First-principles data

r²SCAN+DMFT at 600 K with J = 0.6 eV and a fixed double counting, paramagnetic, with an assumed rate for phonons run on Heusler Co2MnSi (space group Fm-3m), j: 0.6, double counting: fixed, bands: r2scan, kelvin: 600 finished: paramagnet's resistivity at 600 K by DMFT = 168 μΩ cm, paramagnet's Seebeck coefficient at 600 K by DMFT = -23 μV/K
r²SCAN+DMFT at 600 K with J = 0.6 eV and a fixed double counting, paramagnetic, with an assumed rate for phonons run on manganese arsenide Mn2As (space group P4/nmm), j: 0.6, double counting: fixed, bands: r2scan, kelvin: 600 finished: paramagnet's resistivity at 600 K by DMFT = 219 μΩ cm, paramagnet's Seebeck coefficient at 600 K by DMFT = -4 μV/K
r²SCAN+DMFT at 600 K with J = 0.2 eV and a fixed double counting, paramagnetic, with an assumed rate for phonons run on Mn-Co-Ga compound MnCo4Ga5 (space group P4/mmm), j: 0.2, double counting: fixed, bands: r2scan, kelvin: 600 (remark: with mostly assumed scattering) finished: paramagnet's resistivity at 600 K by DMFT = 66 μΩ cm
r²SCAN+DMFT at 600 K with J = 0.3 eV and a fixed double counting, paramagnetic, with an assumed rate for phonons run on iron gallium silicide Fe5Ga2Si (space group R-3m), j: 0.3, double counting: fixed, bands: r2scan, kelvin: 600 (remark: with mostly assumed scattering) finished: paramagnet's resistivity at 600 K by DMFT = 212 μΩ cm
r²SCAN+DMFT at 600 K with J = 1.1 eV and a fixed double counting, paramagnetic, with an assumed rate for phonons run on C15 LuFe2, j: 1.1, double counting: fixed, bands: r2scan, kelvin: 600 finished: paramagnet's resistivity at 600 K by DMFT = 127 μΩ cm
r²SCAN+DMFT at 600 K with J = 1.15 eV and a fixed double counting, paramagnetic, with an assumed rate for phonons run on Y-Ti-Fe compound YTi2Fe9 (space group R-3m), j: 1.15, double counting: fixed, bands: r2scan, kelvin: 600 finished: paramagnet's resistivity at 600 K by DMFT = 122 μΩ cm, paramagnet's Seebeck coefficient at 600 K by DMFT = -1 μV/K
r²SCAN+DMFT at 600 K with a fixed double counting, paramagnetic, with an assumed rate for phonons run on strontium titanium oxide Sr5Ti5O13 (space group P4/m), double counting: fixed, bands: r2scan, kelvin: 600 (remark: with mostly assumed scattering) finished: paramagnet's resistivity at 600 K by DMFT = 321 μΩ cm, paramagnet's Seebeck coefficient at 600 K by DMFT = -48 μV/K
r²SCAN+DMFT at 600 K with a fixed double counting, paramagnetic, with an assumed rate for phonons run on iron silicide Fe3Si (space group Pm-3m) finished: paramagnet's resistivity at 600 K by DMFT = 85 μΩ cm
r²SCAN+DMFT at 600 K with J = 1.25 eV and a fixed double counting, paramagnetic, with an assumed rate for phonons run on full-Heusler Co2TiGe, j: 1.25, double counting: fixed, bands: r2scan, kelvin: 600 finished: paramagnet's resistivity at 600 K by DMFT = 204 μΩ cm
r²SCAN+DMFT at 600 K with J = 0.5 eV and a fixed double counting, paramagnetic, with an assumed rate for phonons run on Mn-Co-Ga compound MnCoGa (space group I4mm), j: 0.5, double counting: fixed, bands: r2scan, kelvin: 600 finished: paramagnet's resistivity at 600 K by DMFT = 101 μΩ cm, paramagnet's Seebeck coefficient at 600 K by DMFT = -1 μV/K
PBEsol+DMFT at 600 K with a fixed double counting, paramagnetic, with an assumed rate for phonons run on Lu2Co12P7 (space group P-6), double counting: fixed, bands: pbesol, kelvin: 600 finished: paramagnet's resistivity at 600 K by DMFT = 207 μΩ cm, paramagnet's Seebeck coefficient at 600 K by DMFT = -24.6 μV/K
r²SCAN+DMFT at 600 K with J = 0.6 eV and a fixed double counting, paramagnetic, with an assumed rate for phonons run on Ti-Mn-Ga compound TiMn2Ga5 (space group I4/mmm), j: 0.6, double counting: fixed, bands: r2scan, kelvin: 600 finished: paramagnet's resistivity at 600 K by DMFT = 174 μΩ cm, paramagnet's Seebeck coefficient at 600 K by DMFT = 4 μV/K
r²SCAN+DMFT at 600 K with J = 1.2 eV and a fixed double counting, paramagnetic, with an assumed rate for phonons run on Th6Mn23-type Lu6Fe23, j: 1.2, double counting: fixed, bands: r2scan, kelvin: 600 finished: paramagnet's resistivity at 600 K by DMFT = 148 μΩ cm, paramagnet's Seebeck coefficient at 600 K by DMFT = -2 μV/K
r²SCAN+DMFT at 600 K with J = 1.1 eV and a fixed double counting, paramagnetic, with an assumed rate for phonons run on Mn-Co-Ga compound MnCo2Ga4 (space group P4/mmm), j: 1.1, double counting: fixed, bands: r2scan, kelvin: 600 finished: paramagnet's resistivity at 600 K by DMFT = 117 μΩ cm, paramagnet's Seebeck coefficient at 600 K by DMFT = 10.5 μV/K
r²SCAN+DMFT at 600 K with J = 1 eV and a fixed double counting, paramagnetic, with an assumed rate for phonons run on Fe8Ga (space group I4/mmm), j: 1.0, double counting: fixed, bands: r2scan, kelvin: 600 finished: paramagnet's resistivity at 600 K by DMFT = 120 μΩ cm, paramagnet's Seebeck coefficient at 600 K by DMFT = -3 μV/K